{"formula": "rutile TiO2", "sg": "#136", "case": "neutral F at an interstitial site (F(i)), 24-atom cell, O-rich", "xc": "PBEsol", "ΔEf [eV]": 1.0}
{"formula": "HfZr4CN4", "sg": "#12", "case": "neutral Zr vacancy (VZr) (next to 6 N), 30-atom cell, from the pure elements", "xc": "PBE", "remark": "doubtful: it includes the strain energy of another functional's geometry", "ΔEf [eV]": 2.8}
{"formula": "2H-WSe2", "case": "neutral Se vacancy (VSe), 24-atom cell, W-rich", "xc": "rVV10", "ΔEf [eV]": 2.2}
{"formula": "In4PAs3", "sg": "P3m1", "case": "neutral In-on-As antisite (site 1 of 3), 32-atom cell, from the pure elements", "xc": "MACE-MPA-0 (machine-learned potential)", "ΔEf [eV]": 1.5}
{"formula": "MgCd2ZnO4", "sg": "Pm", "case": "neutral Zn-on-Cd antisite (site 2 of 2), 32-atom cell, from the pure elements", "xc": "revPBE", "remark": "doubtful: it includes the strain energy of another functional's geometry", "ΔEf [eV]": -1.1}
{"formula": "CuGaSTe", "sg": "#160", "case": "neutral Cu-on-Ga antisite defect (CuGa), 28-atom cell, from the pure elements", "xc": "PBEsol", "ΔEf [eV]": 0.7}
{"formula": "Ge3N4", "sg": "#220", "case": "neutral Li at an interstitial site (Li(i)), 28-atom cell, from the pure elements", "xc": "SevenNet-l3i5 (machine-learned potential)", "ΔEf [eV]": 1.6}
{"formula": "Sn3GeO8", "sg": "Immm", "case": "neutral O vacancy (site 1 of 3), 24-atom cell, from the pure elements", "xc": "MACE-MPA-0 (machine-learned potential)", "ΔEf [eV]": 4.1}
{"formula": "SnSiO4", "sg": "#65", "case": "neutral O vacancy (VO) (3-fold site), 24-atom cell, from the pure elements", "xc": "PBEsol", "ΔEf [eV]": 3.9}
{"formula": "Mg4S2SeTe", "sg": "#156", "case": "neutral Te-on-Se antisite defect (TeSe), 32-atom cell, from the pure elements", "xc": "SevenNet-l3i5 (machine-learned potential)", "ΔEf [eV]": 1.0}
{"formula": "La2Y2Lu2O9", "sg": "P3m1", "case": "neutral Lu-on-La antisite (site 2 of 2), 45-atom cell, from the pure elements", "xc": "PBE", "ΔEf [eV]": -0.4}
{"formula": "NbMoN2", "sg": "#187", "case": "neutral H at an interstitial site (H(i)), 36-atom cell, from the pure elements", "xc": "PBEsol", "ΔEf [eV]": 1.3}
{"formula": "GaSe", "case": "neutral Ga vacancy in a sheet, 36-atom cell, Se-rich", "xc": "MACE-MPA-0+D3(BJ) (machine-learned potential)", "ΔEf [eV]": 1.1}
{"formula": "SiO2", "sg": "#119", "case": "neutral O vacancy (VO) (site 3 of 3), 30-atom cell, O-rich", "xc": "PBEsol", "ΔEf [eV]": 5.8}
{"formula": "WMoN2", "sg": "#25", "case": "neutral N vacancy (VN) (next to 4 Mo and 2 W), 32-atom cell, from the pure elements", "xc": "r²SCAN", "remark": "doubtful: it includes the strain energy of another functional's geometry", "ΔEf [eV]": 0.0}
{"formula": "Cd5Zn5S2Te8", "sg": "#1", "case": "neutral Cd vacancy (VCd) (site 4 of 5), 40-atom cell, from the pure elements", "xc": "PBEsol", "ΔEf [eV]": 2.1}
{"formula": "TiTaCN", "sg": "R3m", "case": "neutral Ti vacancy, 28-atom cell, from the pure elements", "xc": "r²SCAN", "ΔEf [eV]": 3.8}
{"formula": "InGa2AlO6", "sg": "#146", "case": "neutral In vacancy (VIn), 40-atom cell, from the pure elements", "xc": "PET-OMat-S (machine-learned potential)", "ΔEf [eV]": 7.6}
{"formula": "TaMo2ReS8", "sg": "#25", "case": "neutral S vacancy (VS) (site 2 of 4), 24-atom cell, from the pure elements", "xc": "rev-vdW-DF2", "ΔEf [eV]": 3.3}
{"formula": "TaNbN2", "sg": "#38", "case": "neutral Ta vacancy (VTa), under +3% of biaxial strain in the (11-20) plane, 32-atom cell, from the pure elements", "xc": "r²SCAN", "ΔEf [eV]": 2.4}
{"formula": "MoCrC2", "sg": "P-3m1", "case": "neutral Mo vacancy, 36-atom cell, from the pure elements", "xc": "PBEsol", "ΔEf [eV]": 5.4}
{"formula": "W3Ge2Si4", "sg": "#42", "case": "neutral W vacancy (VW) (next to 2 Ge and 8 Si), 27-atom cell, from the pure elements", "xc": "LDA", "remark": "doubtful: it includes the strain energy of another functional's geometry", "ΔEf [eV]": 3.0}
{"formula": "La2CrAlO6", "sg": "#148", "case": "neutral Al vacancy (VAl), 40-atom cell, from the pure elements", "xc": "PBE", "ΔEf [eV]": 6.5}
{"formula": "HfZr2N3", "sg": "#164", "case": "neutral N self-interstitial (N(i)), 24-atom cell, from the pure elements", "xc": "AM05", "remark": "doubtful: it includes the strain energy of another functional's geometry", "ΔEf [eV]": 2.8}